DFT results

| Crystal | Symmetry | Theory | Result |
|---|---|---|---|
| C6I2F4 | P21/c, monoclinic | r2SCAN+rVV10 | b-axis hole effective mass 1.8 mₑ; hole effective mass at 16° from the c axis 2.7 mₑ; hole effective mass at 16° from the normal to the bc plane 4.5 mₑ |
| RaCo(SO4)2 | P-1, triclinic | r2SCAN+U | hole mass mh at 4° off the b-axis 20 mₑ |
| C11H8Cl2N2OS | P-1 | r2SCAN+rVV10 | m*h (4° off [1−10]) 17 mₑ; hole effective mass at 5° from the c axis 25 mₑ |
| SrNiF4 | Cmcm, orthorhombic | r2SCAN+U | hole effective mass along the c axis 31 mₑ |
| C5H11MnNO6 | Cc, monoclinic | r2SCAN+U+rVV10 | b-axis hole effective mass 14 mₑ; hole effective mass along the c axis 41 mₑ |
| K2InUBr6 | C2/m | r2SCAN+U | b-axis hole effective mass 29 mₑ; hole effective mass at 2° from the c axis 40 mₑ |
| Y2PaMoO8 | Cmmm, orthorhombic | r2SCAN | hole effective mass along the c axis 1.6 mₑ; b-axis hole effective mass 7.5 mₑ |
| C10H14ClMnN5O5 | P-1, triclinic | r2SCAN+rVV10 | effective mass of holes at 4° to the a-axis 44 mₑ |
| SrPuNbO6 | P-31c, trigonal | r2SCAN | hole eff. mass (ab plane) 22 mₑ |
| C9H16B9CoP2 | P-1 | r2SCAN+rVV10 | hole effective mass at 3° from the c axis 4.5 mₑ; effective mass of holes at 4° to the a-axis 13 mₑ; hole mass 4° off the (010) normal 24 mₑ |
| CdZn2S3 | Cc | r2SCAN | hole effective mass at 24° from the normal to the ab plane 0.73 mₑ; effective mass of holes at 24° to the a-axis 0.85 mₑ; b-axis hole effective mass 1.0 mₑ |
| RbCuHfSe3 | P21/m, monoclinic | r2SCAN+rVV10 | b-axis hole effective mass 0.35 mₑ; [101] hole mass 1.4 mₑ |